First-principles data

Calculations on an O vacancy near the interface of amorphous HfO2 on amorphous SiO2 (model 2) (0.3 Å into the amorphous HfO2 from interface 1) with TASK (remark: one site in one model; shallow levels aren't counted; a lower structure may be missing) yield an equilibrium trap charge state with E_F at E_v of a-HfO2 of 2 e and a thermodynamically stable charge state for E_F at the a-HfO2 CBM of 0.00 e. Calculations on the reaction Ru(acac)3* → Ru(CH3C(O)CHC(CH2)O)(acac)2* + H* on Al/Ru-terminated RuAl(110) (acac: acetylacetonate) with RPBE//rev-vdW-DF2 (remark: the barrier may be far too high, as the path may not begin at the reactant's lowest pose) yield an activation energy from the adsorbed reactant of 0.62 eV and an E_TS relative to the gas-phase reactant of 0.63 eV. Calculations on Cr incorporated on the Sn sublattice in tetragonal rutile SnO2 (charge +2, spin 1, about C2v symmetry, nucleus: Sn with 6 O at 2.05 to 2.13 Å, 3.16 Å from the atom with the most spin, mean of 2 alike) with r2SCAN on HSE06 geometries yield a site spin magnetisation (Voronoi-cell integration) of 0.012 electrons. Calculations on the etch step (*NH)(*O)2SiF + HCl(g) → (*NH)(*O)SiClF + *OH (HCl breaking the Si-O back bond; NH in place of one of the site's O neighbours) on α-cristobalite SiO2(101) with 4.9 single silanols per nm² (1.63 nm² cell) with transition-state theory on RPBE//r2SCAN+rVV10 (remark: r2SCAN+rVV10 missed its lab check on barriers) yield a common logarithm of the rate in s⁻¹ per empty site for crossing the barrier from the gas at 1 Torr and 25 °C of -25.3, a common logarithm of the rate in s⁻¹ per empty site for crossing the barrier from the gas at 1 Torr and 250 °C of -13.5 and a common logarithm of the rate in s⁻¹ per empty site for crossing the barrier from the gas at 1 Torr and 600 °C of -7.0. With r2SCAN-D4//ωB97X-D3(BJ), we obtain for the gas-phase ligand exchange ZrF4 + SiCl4 → ZrClF3 + SiCl3F (remark: not checked against measurements) a ΔH of reaction at 298 K of -31.1 kJ mol⁻¹. With DFT-HSE06, we obtain for Re incorporated on the Ti sublattice in antiferrodistortive SrTiO3 (charge +2, spin 1/2, about C1 symmetry, nucleus: O with 1 Re at 1.95 Å, 1 Ti at 2.02 Å and 2 Sr at 2.72 to 2.74 Å, 1.95 Å from the atom with the most spin) (remark: some of the distortion may be the host's own) a ¹⁷O hyperfine coupling (A_xx + A_yy + A_zz)/3 of -2.84 MHz, a ¹⁷O anisotropic hfi parameter (A∥ − a)/2 of -11.0 MHz, a ¹⁷O C_Q of -3.04 MHz, a η of 0.47, a site spin magnetisation (Voronoi-cell integration) of 0.070 electrons and a PAW-sphere s spin population of the atom of 0.001 electrons. With r2SCAN+rVV10//rev-vdW-DF2, we obtain for WF6 adsorbed on Si-terminated tetragonal WSi2(112) precovered with 6.4 Cl per nm² (1.24 nm² cell) (remark: the same calculation in rev-vdW-DF2 missed its lab check on clean surfaces; the surface itself rearranges; the layer has a lower arrangement that the search missed; may include a further rebuilding of the surface; it binds differently on the clean surface) a ΔE_ads relative to the clean surface (positive = weaker adsorption) of 1.08 eV. With optB88-vdW//rev-vdW-DF2, we obtain for the reaction SiH2CH3* → SiHCH3* + H* on Si/Ti-terminated C54-TiSi2(131) (axes a < b < c) (remark: the same calculation in rev-vdW-DF2 missed its lab check) an activation energy from the adsorbed reactant of 0.38 eV. With RPBE//rev-vdW-DF2, we obtain for adsorbed SiH3SiHSiH3 on Me-amd-precovered (1.9 nm⁻²) Ni/Si-terminated NiSi(111) (1.54 nm² cell, Me-amd: N,N'-dimethylacetamidinate) (remark: the same calculation in rev-vdW-DF2 missed its lab check on clean surfaces; the layer rearranges into a higher form than its reference, and a lower one may exist; the search may have missed a lower arrangement of the layer) a reaction energy of formation from gaseous SiH4 and gaseous H2 of -0.01 eV. With BEEF-vdW on rescaled rev-vdW-DF2 geometries, we obtain for As substituting for one Si atom in the top layer of the Co/Si-terminated CoSi2(110) surface (remark: the same calculation in rev-vdW-DF2 missed its lab check on pure metals) an E_form(As_Si) with respect to AsH3(g) − 3/2 H2(g) and solid Si of -1.06 eV and a ΔE_seg (this site minus the equivalent site at 3.8 Å depth) of -1.19 eV. With r2SCAN+rVV10, we obtain for single Sr atom on free-standing monolayer 1H-MoSe2 with a V_MoSe6 vacancy complex (one Mo and its six Se neighbours missing) (remark: this method missed its lab check; the empty opening is metastable) a binding energy at the most stable site, relative to the free atom (positive = bound) of 5.62 eV, a transition-state energy for penetration relative to the free atom of -5.08 eV, an adsorption energy at the most stable site relative to bulk Sr, negative if more stable than the bulk of -3.64 eV, a transition-state energy for passing through the sheet, relative to bulk Sr of -3.10 eV, an energy at the most stable site relative to an adatom on the pristine sheet of -4.16 eV and an energy difference between the penetration transition state and an adatom on the pristine sheet, positive if the transition state is higher of -3.62 eV. Calculations on a single interstitial Ba atom in a-Si2N2O (charge 0, mean over cells) with DFT-r2SCAN (remark: a learned potential made the glass; the guest binds to a flaw of the glass in some cells) yield a M_tot at the migration IS of 0.0 Bohr magnetons, a distance between Ba and the closest neighboring atom in the initial configuration for migration of 2.56 angstrom and a deformation energy of the glass, initial site of the hop of 5.78 eV. Calculations on an N atom (in C8H24N4Ta; bonded to 2 C and Ta; N-C 1.45 to 1.46 Å, N-Ta 2.02 Å) of the adsorbed product of the step Ta(NMe2)5 → Ta(NMe2)4* + NMe2* on bare m-HfO2(-111) surface (coverage 0.76 per nm²) with r2SCAN+rVV10 (remark: the product may have lower forms) yield a height above the topmost non-hydrogen atom of the adsorbate-free surface of 2.4 angstrom. With RPBE, we obtain for Mo diffusion along the coincidence interface between Ru (0001) and the Ti-terminated (111) face of TiN (matched at 16:13 surface cells, rotated by 13.9°, TiN strained by 0.3% and 0.3%) (remark: the same calculation in r2SCAN missed its lab check; an idealized interface) a sum of migration energy along [2-1-10] and any defect formation energy of 3.96 eV, a sum of migration energy along [01-10] and any defect formation energy of 3.96 eV, a minimum activation energy over directions, referenced to bulk diffusion of -0.93 eV and a minimum Q_gb plus segregation energy, relative to lattice diffusion of -1.03 eV. Calculations on the O atom (of those within 4 Å) whose 1s level changes most at an O vacancy (charge 0) in amorphous InGaZnO4 generated with a cooling rate of 3 K/ps with r2SCAN with half a core hole (remark: such values missed their lab check; a learned potential made the glass; some sites may ionize in a larger cell; some sites include a lasting rearrangement of the glass) yield a SD (1σ) of the shift in O K-edge XANES centroid energy over 31 sites of 0.23 eV, a change in centroid energy of an atom's O K-edge absorption on introducing the defect, averaged over the 5 sites with a first coordination shell of 1 In and 2 Ga of 0.02 eV and a mean O K-edge center-of-mass shift with respect to the defect-free structure at the same site, 6 sites bonded to 1 In, 1 Ga and 1 Zn of -0.17 eV. Calculations on the gas-phase oxidative addition Ir(acac)(cod) + CH4 → IrH(acac)(CH3)(cod) (acac: acetylacetonate, cod: 1,5-cyclooctadiene) with ωB97X-D3(BJ) (remark: a species has a lower, rearranged form) yield an interatomic distance of the former C–H bond in the product of 2.44 angstrom, a Mayer bond order between the formerly bonded C and H atoms in the product of 0.03, an Ir-C distance in the product (new bond) of 2.07 angstrom, a Mayer bond order (MBO) of the newly formed Ir–C bond in the product of 0.98, an Ir-H distance in the product (new bond) of 1.56 angstrom and a Mayer bond order (MBO) of the newly formed Ir–H bond in the product of 0.87. With HISS, we obtain for a near-interface H interstitial at Si3N4 on GaN(1-100) (4.6 Å into the amorphous Si3N4 from interface 2, bonded to 1 N at charge +1, bonded to 1 Si at charge -1, Fermi level at the VBM of GaN, against H2 molecules) (remark: one site in one model; not checked against measurements) an E^f (q = +1) of -3.77 eV, an E^f (q = 0) of 2.91 eV and an E^f (q = -1) of 4.83 eV. With DFT-PBEsol, we obtain for Se segregated at the Σ5 (210)[001] symmetric tilt grain boundary in bcc Mo (one solute atom per 0.89 nm²) (remark: only its sign in r2SCAN was checked against measurements) a Rice-Wang embrittlement energy per solute atom, signed negative for embrittlers and positive for cohesion enhancers, solute at its lowest-energy site on either fracture surface of -2.75 eV. Calculations on the Si-terminated HfSi(210) slab with OH adsorbed (bulk axes b < c < a) with rev-vdW-DF2 yield a shortest interfacial O–Hf bond, adsorbate O to surface Hf of 1.92 angstrom and a d_O–H of the adsorbed species of 0.96 angstrom. With RPBE, we obtain for the Mn–vacancy pair moving on the Ni sublattice in Ni (path: the lowest for long-range travel) (remark: a rival form or path lies close; this method missed its lab check) a ΔV_m (> 0 if the migration barrier rises under compression) of 1.8 Å³, a dE_m/dε for in-plane biaxial strain, (111) plane (ε > 0 in tension, min. over orientations) of -32 meV/%, a strain derivative of the migration barrier for biaxial strain in the (111) plane (tensile positive), maximum over orientations of -26 meV/%, a minimum strain derivative of the migration barrier over orientations, uniaxial stress along [100] (tensile strain positive) of -78 meV/% and an upper limit over orientations of the slope of hopping barrier versus tensile strain, uniaxial loading along [100] of 38 meV/%. Calculations on (Na, Sc)-codoped w-ZnO with Na on 8.33% and Sc on 8.33% of cation sites (stress-free, one quasi-random Zn40Na4Sc4O48 cell) with DFT-HSE06 (remark: not checked against measurements) yield a unit-cell parameter a of 3.306 angstrom and a lattice constant c of 5.219 angstrom. Calculations on C on Si's site next to N on C's site in 4H-SiC (space group P63mc) (4H polytype, charge 0, spin 1/2, on the hexagonal site of C and the quasi-cubic site of Si, about Cs symmetry, nucleus: Si with 4 C at 1.88 to 1.91 Å, 2.66 Å from the atom with the most spin) with PBEsol on HSE06 geometries yield a site spin magnetisation (Voronoi-cell integration) of 0.040 electrons. Calculations on solid In(C8H18PS2)3 (C8H18PS2 has SMILES CC(C)CP(=S)([S-])CC(C)C) (molecular crystal, space group R-3, 2 formula units per primitive cell) with rev-vdW-DF2 (remark: this method missed its lab check on differences between like compounds; this functional's sublimation energies depend on the pseudopotentials) yield an electronic energy change on sublimation (no vibrational terms) of 209.6 kJ mol⁻¹, a sublimation enthalpy ΔH_sub at 298 K of 206.8 kJ mol⁻¹, an energy required to separate the crystal into isolated molecules frozen at their crystal geometry of 232.9 kJ mol⁻¹ and a ΔE_relax (isolated molecule, crystal geometry → optimized geometry) of -23.3 kJ mol⁻¹. With DFT-HSE06, we obtain for Be incorporated on the B sublattice complexed with Be incorporated on the B sublattice in h-BN (at the measured lattice, charge -1, spin 1/2, about C2 symmetry, nucleus: N with 2 B at 1.41 Å and 1 Be at 1.56 Å, 2.59 Å from the atom with the most spin, mean of 2 alike) an a_iso(¹⁴N) of 6.19 MHz, a ¹⁴N anisotropic hyperfine constant b (A∥ = a + 2b) of 2.64 MHz, an e²Qq/h (¹⁴N) of -1.87 MHz, a η of 0.34, a site spin magnetisation (Voronoi-cell integration) of 0.043 electrons and a PAW-sphere s spin population of the atom of 0.003 electrons. With optB88-vdW on rev-vdW-DF2 geometries, we obtain for an ordered monolayer of the thiol C18H38S (R-SH → RS* + ½ H2, R = octadecyl) on bare θ-TaN(0001), ending in Ta (5.38 molecules per nm², 2 per cell) (remark: this kind of calculation missed its lab check; such changes were mostly too negative; noisy by about 0.05 eV) a work-function modification Δϕ due to the coating of -2.55 eV. Calculations on a free-standing (111) film of 10 cation layers cut from polar orthorhombic (Pca21) ZrO2 (polar axis c, with 1 × (OH⁻ added on the positive face and H⁺ added on the negative face) per 46 Å² cell) with one-shot HSE06 on r2SCAN+rVV10 orbitals and geometries (remark: not checked against measurements; the bare film is only metastable) yield an adsorption energy ΔE_ads of H2O on the bare slab, normalized per pair of surface charges added (negative if stabilizing) of -2.607 eV. Calculations on P incorporated on the Ge sublattice complexed with O in an interstitial position in zinc-blende SiGe (an ordered alloy, charge -1, C2v symmetry, local vibrational mode: the 2nd highest of 8) with DFT-r2SCAN yield an isotopic shift in harmonic frequency when the defect's ¹⁶O is replaced by ¹⁸O of -15.6 cm^-1. Calculations on a single Os adatom on bare AlN(10-10) with DFT-PBEsol (remark: the same calculation in r2SCAN+rVV10 missed its lab check on metal adatoms; functionals disagree on its spin) yield an energy change on adsorbing an isolated atom on the surface (negative if bound) of -4.330 eV. Calculations on the gas-phase protolysis Sn(CH3)2Cl2 + HCl → Sn(CH3)Cl3 + CH4 with CCSD(T)//ωB97X-D3(BJ) yield a ΔH of reaction at 298 K of -86.9 kJ mol⁻¹. With harmonic transition-state theory on rev-vdW-DF2, we obtain for the reaction HN(CH3)2* → N(CH3)2* + H* on Al-terminated NiAl(100) (remark: this method missed its lab check on barriers) a log10 k_f(200 °C) in s⁻¹ of 7.9, a log10 k_f(300 °C) in s⁻¹ of 8.9, a log10 k_f(400 °C) in s⁻¹ of 9.6, a log10 of the reverse rate constant in s⁻¹ at 300 °C, per site at unit coverages of 2.3 and a log10 of the reaction probability per gas-surface collision at 300 °C of 0.0. With rev-vdW-DF2, we obtain for Nb interstitial inside the layer of free-standing monolayer 2H-WSe2 (remark: the same atoms are lower as another defect; not checked against measurements) a binding energy of the free neutral atom to the sheet (positive if bound) of 2.69 eV. Calculations on an O atom (bonded to 2 In and 1 Zn; 1.86 Å from the defect) at interstitial H (charge +1; as a hydroxyl; nearest metals In at 2.5 Å, In at 2.5 Å, In at 2.7 Å, Zn at 3.0 Å and In at 3.3 Å) in a-InGaZnO (In:Ga:Zn = 2:1:2) with HSE06 on r2SCAN geometries (remark: such values missed their lab check; a learned potential made the glass) yield a C_Q(¹⁷O) of 4.34 MHz.